Calculated properties

With DFT-LDA, we obtain for the (001) surface of C54-TiSi2 (10.6 Å film) a mean distance to the closest neighbouring atom of 2.495 Å, a film thickness measured between the outermost atomic centers of 8.459 Å and a closest atom–atom distance of 2.474 Å.

Calculations on the (10-10) surface of breithauptite (NiSb) in P63/mmc (13.8 Å film) with DFT (PBE) yield a mean distance to the closest neighbouring atom of 2.568 Å, a film thickness measured between the outermost atomic centers of 12.36 Å and a closest atom–atom distance of 2.520 Å.